DFT results

| crystal | system | method | remark | calculated change in the band gap on doping (between the host-like band edges) [eV] |
|---|---|---|---|---|
| Ge-doped InAlP2 (P-4m2, 3.12% of In sites substituted, 3.4×10²⁰ cm⁻³) | ordered alloy, periodic array of neutral dopants, at the undoped r2SCAN lattice, no spin-orbit coupling | TASK on r2SCAN geometries | not checked against measurements; other states lie between the host-like edges; the band edge that is followed isn't the host's outermost in this method | -0.028 |
| 2H-phase MoTe2 (P63/mmc) with 1% Sb-for-Te substitution (dopant concentration 2.6×10²⁰ cm⁻³) | bulk layered crystal, periodic array of neutral dopants, at the undoped r2SCAN+rVV10 lattice, no spin-orbit coupling | TASK on r2SCAN+rVV10 geometries | the same calculation in HSE06 missed its lab check | -0.027 |